Computed values

According to r2SCAN+rVV10, a surface Pt atom (bonded to 9 Pt, and to Mo of the adsorbate; 0.2 Å above the adsorbate-free surface's top heavy atom) beside the adsorbed product of the step MoF6 → MoF5* + F* on bare Pt(111) (coverage 0.94 per nm²) (remark: the program warned about the relaxation's electronic state; the product may have lower forms) has a shortest Pt–Pt bond length of 2.78 Å, a d_max(Pt–Pt) of 2.92 Å and a substrate–adsorbate bond distance d(Pt–Mo) of 2.46 Å.